First-principles data

rev-vdW-DF2//r²SCAN+rVV10 gives the etch step COF2(g) → COF (on 1 As) + F (on 1 In) (COF2 breaking its C-F bond) on unpassivated InAs(110) surface (surface area of 1.57 nm² per cell) (remark: not checked against measurements; a higher saddle may lie on the way; the path starts from an adduct; the saddle covers only a later part of the step; the saddle covers only part of the step) an Ea,rev of 1.18 eV.

transition-state theory on ωB97M-V//r²SCAN+rVV10 predicts that the ligand transfer O* + BF3 → O-BF2* + F*, which hands F to a top Ga atom (originally bonded to 3 O) on adsorbate-free β-Ga2O3(010) (surface area of 1.37 nm² per cell) (remark: not checked against measurements; the surface is metastable, as it has a lower form) has a log10 of the rate constant (s⁻¹) from the adsorbed state at 150 °C of 10.8, a log10 of the rate constant (s⁻¹) from the adsorbed state at 250 °C of 11.3 and a log10 of the rate constant (s⁻¹) from the adsorbed state at 350 °C of 11.6.

HSE06 on r²SCAN geometries predicts that an O atom (neighbours Ga at 1.82 Å (which has 4 O), Zn at 1.87 Å (4 O), Zn at 2.02 Å (4 O); 3.33 Å from the defect) at an O vacancy holding one H (charge -1; as H on metal; the missing O was bonded to 3 Ga; nearest metals Ga at 1.2 Å, Ga at 1.8 Å, Ga at 2.8 Å, Ga at 2.9 Å and Zn at 3.5 Å) in Ga-Zn-O in the amorphous phase (Ga:Zn at. ratio 2:1) (remark: such values missed their lab check; a learned potential made the glass; metals trap two of the electrons) has a ¹⁷O QCC (C_Q) of 5.28 MHz and an electric field gradient asymmetry parameter of 0.66.

r²SCAN ΔSCF on HSE06 geometries gives an O atom (bonded to 1 Ga at 1.84 Å, 1 Zn at 2.04 Å and 1 In at 2.16 Å; 2.7 Å from the defect's centre; 1.7 Å into the amorphous InGaZnO4 from the interface) at an O vacancy (charge 0; 3.9 Å into the amorphous InGaZnO4 from the interface) in a stack of amorphous Al2O3 on amorphous InGaZnO4 (remark: atoms' shifts narrowly missed their lab check; one small model of the interface; includes a wider rearrangement of the stack) a ΔBE (O 1s, same atom, with defect minus without) of -0.02 eV.

r2SCAN gives substitutional titanium (Ti_In) with additional hydrogen near the a-HfO2/a-In2O3 heterointerface (within non-crystalline In2O3, 3.0 Å from interface no. 1) (remark: one site in one model; its depth differs with its charge; not checked against measurements) a binding energy of H relative to a free H atom (positive if bound), Fermi level at the VBM of amorphous In2O3 of 4.72 eV.

PBEsol on HSE06 geometries predicts that S on O's site in monoclinic ZrO2 [P21/c] (charge -1, spin 1/2, on the O site with 3 Zr at a mean 2.09 Å, about C1 symmetry, nucleus: Zr with 6 O at 2.15 to 2.29 Å and 1 S at 2.42 Å, with the most spin) has a Voronoi spin population of the atom of 0.271 electrons.

r2SCAN gives a Zn atom (bonded to 5 O and 1 H; to 4 O without the defect; 1.80 Å from the defect) at interstitial H (charge -1; as H on metal; nearest metals Zn at 1.6 Å, Zn at 1.8 Å, Ga at 3.1 Å, Ga at 3.2 Å and Zn at 3.3 Å) in amorphous Ga-Zn oxide (Ga:Zn = 1:1) (remark: not checked against measurements; a learned potential made the glass; usually not the lowest form at this charge; without the cell's charged background, about 0.2 eV higher per unit of positive charge; with the core hole its sign may differ) an initial-state contribution to the Zn 1s binding energy shift from the average over Zn atoms in the defect-free film of 0.20 eV and an initial-state Zn 1s core-level shift (CLS) from the same atom's binding energy in the pristine structure of 0.10 eV.

B2GP-PLYP-D3(BJ)//ωB97X-D3(BJ) predicts that the gas-phase ion-pair formation e⁻ + Se(NEt2)(OH) → Se(OH)⁻ + NEt2⁺ (rearranged) + e⁻ (remark: not checked against measurements) has a thermochemical reaction threshold ΔE(0 K) of 5.60 eV.

r²SCAN ΔSCF predicts that the O atom (of those within 4 Å) whose 1s level changes most at interstitial H (charge -1) in amorphous In-Ga oxide (In:Ga = 2:1) (remark: not checked against measurements; a learned potential made the glass; without the cell's charged background, about 0.2 eV higher per unit of positive charge; some sites aren't minima in HSE06; some sites include a lasting rearrangement of the glass; most sites probably have a lower form) has a mean core-level binding-energy shift ΔEB of O 1s (6 sites bonded to 3 In and 1 Ga, zero at the O average of the defect-free film) of -0.13 eV and an average O 1s binding energy shift of the 4 O atoms coordinated by 4 In, with respect to the O average in the defect-free film of -0.35 eV.

r²SCAN+rVV10 predicts that a shorted capacitor of wurtzite AlN (0001) between Ti-ended TiN(111) electrodes (8 cation planes thick, rock-salt TiN strained to fit the film, abrupt single-domain model, with 1/3 N removed for each outermost cation at its top interface, polarized toward the top interface) (remark: not checked against measurements) has a film-center-to-bulk ratio of out-of-plane polarization of 100 %.

PBE0-D3(BJ)//ωB97X-D3(BJ) gives the gas-phase oxidative addition TaHCp2 + Si2H6 → TaH(SiH3)2Cp2 (remark: the same calculation in ωB97M-V missed its lab check on activation energies; spin-contaminated; strong spin-orbit coupling is left out) an enthalpy barrier at 298 K with respect to the free reactants on the singlet potential energy surface of 22.7 kJ/mol.

G0W0@ωB97X-D3(BJ)//ωB97X-D3(BJ) gives gaseous Mo(iPrCp) (name: (isopropylcyclopentadienyl)molybdenum) (remark: not checked against measurements) a vertical ionization energy from occupied level 25 (counted from the HOMO, degenerate levels as one) of 24.9 eV and a vertical ionization energy from occupied level 26 (counted from the HOMO, degenerate levels as one) of 26.5 eV.

r²SCAN+rVV10 gives one N2 molecule in amorphous Na2Si2O5 (at one cell's bottleneck, in a ring of 2 Na, 4 Si and 6 O atoms, centred 2.23 Å from the nearest atom of the undisturbed glass, closest contact N to Na 2.44 Å) (remark: a learned potential made the glass) a length of the diffusive jump over the energy barrier of 4.7 Å, a largest net host-atom displacement for the hop across the barrier of 1.2 Å, an ETS − E(shallower site) for that single hop at coarser settings of 0.35 eV and a single-jump Ea from the more stable side (coarser settings) of 0.70 eV.

LC-ωPBE-D3(BJ)/SMD//B3LYP-D4 predicts that Si-Ge bond breaking by F⁻(aq) in SiGe modeled as a SiH2F-GeH3 cluster (microsolvated by 3 extra waters, 1 mol/L etchant, associative route) (remark: this method missed its lab check; the change with temperature is unreliable; ωB97M-V's barriers for Ge and SiGe are far above those from measured etch rates) has a log10 of the Eyring rate constant per bond (s⁻¹) at 80 °C and 1 M etchant of 2.9.

HSE06 predicts that an N vacancy with added H and F near the interface of Si3N4 on the polar faces of GaN (1.2 Å into amorphous Si3N4 from interface 1 (Ga face, (0001), of GaN)) (remark: one site in one model) has a spin-only total magnetic moment of the supercell, charge state +1 of 0.00 μ_B.

HSE06-D3(BJ) on r²SCAN+rVV10 geometries predicts that a bilayer of GaSe-type In2SSe (S-In-In-Se from the bottom) on InSe in AbbA BaaB stacking (stacking written from the bottom layer up, anion sites capitalized, lattice mismatch fully accommodated by strain) (remark: not checked against measurements) has an electrostatic potential jump from the vacuum below to the vacuum above of 128.0 mV.